Computed values

## orthorhombic Mg2CrMoO8 (space group #38)
HSEsol results
remark: doubtful: it includes the strain energy of another functional's geometry
ΔH_mix relative to MgCrO4 (Cmcm) and MgMoO4 (Cmcm): 5.695 meV/atom